alpha-Al$_2$O$_3$, W at an interstitial site ($\mathrm{W_{i}}$), N↑ − N↓ equivalent to 0 μB at q = 0 and 1 μB at q = -1 by HSE (remark: a lower electronic state was found; one charge is never the lowest (negative U); one vibration describes it poorly; such values missed their lab check) => Huang Rhys factor (charge 0, from the geometry of charge -1) 66, effective phonon energy (charge 0, along the 0/-1 configuration coordinate) 43 meV, effective phonon energy (charge -1, along the 0/-1 configuration coordinate) 53 meV, emission width at 0 K (hole capture at charge -1) 0.52 eV
wurtzite GaN (P6$_3$mc, No. 186), H–F defect pair ($\mathrm{H_{i}}$–$\mathrm{F_{N}}$), N↑ − N↓ equivalent to 0 μB at q = +3 and 1 μB at q = +2 by HISS (remark: one charge is never the lowest (negative U); the pair isn't bound at some charges; one vibration describes it poorly; such values missed their lab check) => Huang Rhys factor (charge +3, from the geometry of charge +2) 43, effective phonon energy (charge +3, along the +3/+2 configuration coordinate) 30 meV, effective phonon energy (charge +2, along the +3/+2 configuration coordinate) 30 meV, emission width at 0 K (hole capture at charge +2) 0.50 eV
C-type Y$_2$O$_3$, O interstitial ($\mathrm{O_{i}}$), net spin moment: 0 μB for charge 0, 1 μB for charge -1, metastable defect configuration for charge 0 by DD-r2SCAN (remark: a lower electronic state was found; one charge is never the lowest (negative U); one vibration describes it poorly; such values missed their lab check) => Huang Rhys factor (charge 0, from the geometry of charge -1) 69, effective phonon energy (charge 0, along the 0/-1 configuration coordinate) 45 meV, effective phonon energy (charge -1, along the 0/-1 configuration coordinate) 33 meV
monoclinic ZrO$_2$, N at the O position (NO), O site, CN = 3 (Zr), d$_{avg}$ = 2.09 Å, M = 0 μB (q = +1), 1 μB (q = 0) by r²SCAN (remark: one charge is never the lowest (negative U); a lower electronic state was found; one vibration describes it poorly; from an extrapolated curve; such values missed their lab check) => Huang Rhys factor (charge 0, from the geometry of charge +1) 93
c-In$_2$O$_3$, N at an interstitial site ($\mathrm{N_{i}}$), N↑ − N↓ equivalent to 1 μB at q = +2 and 2 μB at q = +1 by HSE (remark: one vibration describes it poorly; from an extrapolated curve; such values missed their lab check) => Huang Rhys factor (charge +2, from the geometry of charge +1) 37, Huang Rhys factor (charge +1, from the geometry of charge +2) 55
alpha-quartz SiO$_2$, vacancy–Sn defect pair (VSi–SnSi), N↑ − N↓ equivalent to 0 μB at q = 0 and 1 μB at q = -1 by DD-r2SCAN (remark: a lower electronic state was found; the same atoms are lower as another defect; one vibration describes it poorly; such values missed their lab check) => Huang Rhys factor (charge 0, from the geometry of charge -1) 50, effective phonon energy (charge 0, along the 0/-1 configuration coordinate) 89 meV, Huang Rhys factor (charge -1, from the geometry of charge 0) 110, effective phonon energy (charge -1, along the 0/-1 configuration coordinate) 31 meV
zinc-blende ZnS, N at the S position (NS), N↑ − N↓ equivalent to 0 μB at q = +1 and 1 μB at q = 0 by r²SCAN (remark: it has rearranged away from the named sites; one vibration describes it poorly; one charge would lose its carrier to a band; from an extrapolated curve; such values missed their lab check) => Huang Rhys factor (charge +1, from the geometry of charge 0) 10